First-principles data

formula, system, theory, remark, result
monoclinic As₂Te₃, "substitutional C impurity at the Te site (C_Te), 4i Wyckoff site, 3 As neighbours, mean distance 2.80 Å", DD-RSH-CAM, this charge state isn't settled, "nearest-neighbour C–As distance, charge state +4 1.90 Å; distance of the C atom from the lattice site, charge +4 4.62 Å; nearest-neighbour C–As distance, charge state +2 1.85 Å; distance of the C atom from the lattice site, charge +2 2.28 Å; nearest-neighbour C–As distance, charge state 0 1.84 Å; distance of the C atom from the lattice site, charge 0 2.08 Å"
AlAs, substitutional C impurity at the Al site (C_Al), DD-RSH-CAM, -, "nearest-neighbour C–As distance, charge state +1 2.12 Å; distance of the C atom from the lattice site, charge +1 0.02 Å; nearest-neighbour C–As distance, charge state 0 2.14 Å; distance of the C atom from the lattice site, charge 0 0.01 Å; nearest-neighbour C–As distance, charge state -1 2.18 Å; distance of the C atom from the lattice site, charge -1 0.03 Å"